{"compound": "sapphire (alumina)", "system": "Ga(Al)–V(O) complex, spin magnetic moments of 0 and 1 μB in charge states +2 and +1, respectively, metastable in charge state +2", "method": "DD-r2SCAN", "remark": "one charge is never the lowest (negative U)", "transition level above valence band (+2/+1) [eV]": 4.25, "transition level below conduction band (+2/+1) [eV]": 5.90}
{"compound": "rutile TiO2", "space_group": "P42/mnm", "system": "Mg on Ti's site, net spin 1 μB at charge -1 and 0 μB at charge -2", "method": "DD-r2SCAN", "remark": "one charge is never the lowest (negative U); depends on the cell's size; the host itself traps this carrier about as well", "transition level above valence band (-1/-2) [eV]": 0.38, "transition level below conduction band (-1/-2) [eV]": 3.09}
{"compound": "Rh atom inserted into amorphous TiSi2O6", "system": "mean over the most stable site of each cell", "method": "PBEsol on r2SCAN geometries", "remark": "not checked against measurements; a learned potential made the glass", "transition level above valence band (+3/+2) [eV]": 0.86, "transition level above valence band (0/-1) [eV]": 2.67}
{"compound": "4H-SiC", "space_group": "P63mc", "system": "P on C's site next to a vacancy of C, on the hexagonal site of C and the quasi-cubic site of C, net spin 1 μB at charge +2 and 0 μB at charge +1, in a metastable form at charge +2", "method": "HSE", "transition level above valence band (+2/+1) [eV]": 0.96, "transition level below conduction band (+2/+1) [eV]": 2.18}
{"compound": "cubic boron nitride", "system": "C(N)–Si(B) complex, charge-state-specific ground-state geometry", "method": "HSE", "remark": "one charge would lose its carrier to a band; not checked against measurements", "transition level above valence band (+1/0) [eV]": 0.00, "pressure coefficient of the transition level's height above the valence band (+1/0) [meV/GPa]": 1, "pressure coefficient of the transition level's depth below the conduction band (+1/0) [meV/GPa]": 3}
{"compound": "Ge (germanium)", "system": "B(Ge)–S(Ge) complex, charge-state-specific ground-state geometry", "method": "r²SCAN", "transition level above valence band (+1/0) [eV]": 0.20, "pressure coefficient of the transition level's height above the valence band (+1/0) [meV/GPa]": -27, "pressure coefficient of the transition level's depth below the conduction band (+1/0) [meV/GPa]": 74}
{"compound": "AlN (aluminum nitride)", "system": "C(N)–Ca(Al) complex, charge-state-specific ground-state geometry", "method": "DD-r2SCAN", "remark": "the pair may not be bound; not checked against measurements", "transition level above valence band (-1/-2) [eV]": 3.92, "pressure coefficient of the transition level's height above the valence band (-1/-2) [meV/GPa]": 8, "pressure coefficient of the transition level's depth below the conduction band (-1/-2) [meV/GPa]": 36}
{"compound": "GaN (gallium nitride)", "system": "Ca(Ga)–Mn(Ga) complex, M_tot = 2 μ_B at q = +1, M_tot = 3 μ_B at q = 0", "method": "DD-r2SCAN", "transition level above valence band (+1/0) [eV]": 1.00, "transition level below conduction band (+1/0) [eV]": 2.69}
{"compound": "alpha-quartz silica", "system": "S(O)–V(Si) complex, charge-state-specific ground-state geometry", "method": "DD-r2SCAN", "remark": "not checked against measurements", "transition level above valence band (+2/0) [eV]": 5.63}
{"compound": "monoclinic ZrO2", "space_group": "P21/c", "system": "interstitial Zr, net spin 0 μB at charge 0 and 1 μB at charge -1, in a metastable form at charge 0", "method": "HSE", "transition level above valence band (0/-1) [eV]": 4.86, "transition level below conduction band (0/-1) [eV]": 0.43}
{"compound": "hexagonal lanthanum oxide", "system": "F(O) center, O site surrounded by 6 La atoms averaging 2.73 Å away, m_tot(q = 0) = 1 μB, m_tot(q = -1) = 0 μB, q = -1 not in its ground-state configuration", "method": "DD-r2SCAN", "remark": "the host itself traps this carrier about as well", "transition level above valence band (0/-1) [eV]": 5.61, "transition level below conduction band (0/-1) [eV]": 0.43}
{"compound": "cubic Al8SbAs7", "space_group": "F-43m, cubic", "system": "F(i) center, ordered alloy", "method": "HSE", "remark": "a lower state may be missing; may be too deep; a charge may not be stable; a less sure level; this method missed its lab check", "transition level above valence band (+1/0) [eV]": 0.15, "transition level below conduction band (+1/0) [eV]": 1.51}
{"compound": "an extra Sr atom in phosphosilicate glass with one P to eight Si", "system": "mean over cells' lowest sites", "method": "DD-PBE0 on r2SCAN geometries", "remark": "not checked against measurements; the glass is a bond-switching model; a charge between them is left out, as it didn't stay on the guest", "transition level above valence band (+2/0) [eV]": 6.15}
{"compound": "InAl3As4", "space_group": "P-43m", "system": "interstitial Zn, an ordered alloy", "method": "G0W0 from r2SCAN + r2SCAN relaxation energies", "remark": "a lower state may be missing; not converged with the cell's size; not checked against measurements", "transition level above valence band (+2/0) [eV]": 1.43}
{"compound": "rutile tin dioxide", "system": "N(O) center, spin magnetic moments of 1 and 2 μB in charge states +4 and +3, respectively, metastable in charge state +4", "method": "HISS", "remark": "it has rearranged away from the named sites; the same atoms are lower as another defect; one charge is never the lowest (negative U); an unsure charge correction; this method missed its lab check", "transition level above valence band (+4/+3) [eV]": 1.45, "transition level below conduction band (+4/+3) [eV]": 2.60}
{"compound": "monoclinic InAl7N8 (indium aluminum nitride)", "space_group": "Cm, monoclinic", "system": "vanadium on the Al site, atomically ordered alloy, substitution at the 4b Wyckoff site, 4 neighbouring N atoms, average site–N distance 1.90 Å", "method": "r2SCAN with HSE06 band edges", "remark": "less sure for a partly filled d or f shell; the host's gap may be too narrow; this method missed its lab check", "transition level above valence band (+2/+1) [eV]": 1.60, "transition level below conduction band (+2/+1) [eV]": 2.93, "transition level above valence band (+1/0) [eV]": 2.48, "transition level below conduction band (+1/0) [eV]": 2.05, "transition level above valence band (0/-1) [eV]": 4.41, "transition level below conduction band (0/-1) [eV]": 0.12}